Computed values

With r²SCAN, we obtain for an In atom (bonded to 4 O; to 5 O without the defect; 2.50 Å from the defect) at an O vacancy (charge +2; the missing O was bonded to 2 In and 1 Ga; nearest metals In at 2.1 Å, In at 2.5 Å, Ga at 2.6 Å, Ga at 3.2 Å and Zn at 3.6 Å) in amorphous InGaZnO4 with a low mass density of 5.53 g cm⁻³ (remark: such values missed their lab check, which had only other elements; a learned potential made the glass; includes a lasting rearrangement of the glass) a ¹¹⁵In quadrupole coupling C_Q (eQV_zz/h) of 311 MHz and an electric field gradient asymmetry parameter of 0.47.